ordered NaTa₀.₅Nb₀.₅O₃ in #146 was studied in SevenNet-0 (machine-learned potential), where its mean atomic volume equals 12.4 Å³/atom.